DFT results

formula & symmetry & system & functional & result \\
\hline
Fe2Ge & P-62m & (10-10) surface, 17.1 Å film & GGA-PBEsol & surface energy 2.12 J m-2 \\
Zr3Co2Au & P4/mmm, tetragonal & - & PBEsol+DMFT & largest screened d-shell local moment in the paramagnetic phase 0.448 Bohr magnetons; largest instantaneous d-shell magnetic moment 1.489 Bohr magnetons \\
KFeMo2O8 & P-3, trigonal & neutral Fe_Mo defect, 36 atoms/cell & DD-RSH-CAM & calculated largest spacing between adjacent energy levels near the Fermi level 4.220 eV; calculated energy gap between occupied and unoccupied states 4.220 eV; total spin moment m_s of the cell 17 Bohr magnetons; maximum local spin moment 4.427 Bohr magnetons \\
LaTi7Ni4 & Cm, monoclinic & two dopants in close proximity & r²SCAN & minimum La–La separation 3.176 Å \\